Simulation summary

| Formula | System | Method | Remark | Length of the new O-H bond in the product [Å] |
|---|---|---|---|---|
| amorphous SiO2 with 4.1 OH per nm² | etch step (*O)SiF3 + HF(g) → *OH + SiF4(g) (HF breaking the last Si-O back bond; once the site has reacted with 2 HF), at a site where one Si atom starts bonded to F at 1.57, F at 1.57, F at 1.57, O at 1.59 Å, 1.45 nm² cell | r2SCAN+rVV10 | one patch of a glass that a learned potential made; one site of one small amorphous model; the surface is metastable, as it has a lower form | 0.96 |